DFT results

ordered MgTe0.5Se0.5 (#160) was studied in NEVPT2, where its energy of Co²⁺'s ⁴T1(F) band equals 0.721 eV and its energy of Co²⁺'s ⁴T1(P) band equals 2.28 eV. Zn6GeSi2Se12 (#121) was studied in DFT-r2SCAN, where its density equals 4.80 g/cm³, its energy above competing phases equals 12 meV/atom and its cohesive energy equals 3.16 eV/atom. LiNbN2 (#166) was studied in DFT-r2SCAN, where its magnetic moment equals 0.00 μB/atom. Within r2SCAN+D4, SbTe5 (#10) is found to have an exfoliation energy of 17.3 meV/Å² and an exfoliation energy without the dispersion term of 5.59 meV/Å². Within HSEsol, Bi2NiO6 (#136) is found to have a magnetic moment of 0.00 μB/atom. Within DFT-HSE06, MnGa7(BF4)8 (#1) is found to have a calculated band gap of 2.04 eV. Within r2SCAN+rVV10, GeO (#19) is found to have a shear modulus of 22 GPa and a Young's modulus of 55 GPa. RbC8 (#70) was studied in DFT-r2SCAN, where its volume equals 13.3 Å³/atom. ScHf3N (Pmn21) was studied in DFT-r2SCAN, where its elongation of the equilibrium shape equals 1.05, its flatness of the equilibrium shape equals 1.136, its share of the equilibrium shape on its main form of face equals 44 %, its mean surface energy of the equilibrium shape equals 1.90 J/m², its formation energy of a 5 nm particle equals -0.526 eV per atom and its sphericity of the equilibrium shape equals 0.94. Within DFT-r2SCAN, Ba3CdNb2O9 (P-3m1) is found to have a density of 6.49 g/cm³, an energy above competing phases of -40 meV/atom and a cohesive energy of 6.01 eV/atom. Ag16Mg7PoO32 (#82) was studied in DFT-PBEsol, where its formation energy equals -0.77 eV/atom. Pd3Sn4 (#12) (temperature: 1200) was studied in PET-MAD, where its difference between the largest and the smallest expansion along the cell's axes, from 300 K to 1200 K, in dynamics under a universal potential equals 25.9 10⁻⁶/K. Within RPBE, the (130) surface of Hf3Cu2Ge3 (Cmcm) (remark: on (130), next to Hf) is found to have a barrier to splitting adsorbed CO2 in RPBE of 1.07 eV and a transition-state energy for splitting CO2 in RPBE of -0.91 eV. Interstitial Ag in BiTaO4 (P-1) was studied in r2SCAN, against HSE06's band edges, where its defect's donor level, below the conduction-band bottom equals 0.79 eV, its defect's acceptor level, above the valence-band top equals 3.38 eV and its defect's deepest level, from the nearer band edge equals 0.79 eV. Within a hydrogen-like model (on r2SCAN+rVV10's band mass), a Cl-for-Se substitution (Cl_{Se}) in SrSbSe2F (#129) (remark: a hydrogen-like estimate) is found to have a defect's donor level, below the conduction-band bottom of 0.00 eV and a defect's deepest level, from the nearer band edge of 0.00 eV. Within DFT-r2SCAN, AgAu5Ge (#123) is found to have a formation energy of 0.02 eV/atom. AgCrP2Se6 (#5) was studied in r2SCAN+rVV10, where its barrier to sliding equals 1.42 meV/Å². Within DFT-r2SCAN, a (01-2)-oriented surface of Fe5(PO4)4 (#2) is found to have a surface energy of 0.68 J/m2. A (21-30)-oriented surface of Zr2RuAl3 (#194) was studied in DFT-r2SCAN, where its surface energy equals 1.90 J/m2. ScCoAl (#38) was studied in DFT-r2SCAN (remark: the magnetic order is undecided), where its largest atomic moment equals 1.70 μB, its magnetisation equals 0.25 T, its size of the spin polarisation at Fermi level equals 8 % and its lead of parallel spins over the best other order equals 0.0 meV per magnetic atom. Within DFT-r2SCAN, CaIrGe3 (#107) is found to have a density of 7.67 g/cm³, an energy above competing phases of 1 meV/atom, a cohesive energy of 4.70 eV/atom and a states at Fermi level of 0.32 per eV per atom. Within DFT-PBEsol, the (102) surface of Cr7C3 (Pnma) (no spin) is found to have a work function of 4.39 eV. Within DFT-HSE06, HfSnO3 (#148) is found to have a calculated least direct gap of 4.11 eV. NaAg7Cd16Al8S32 (I-42m) was studied in r2SCANh, where its volume equals 23.3 Å³/atom.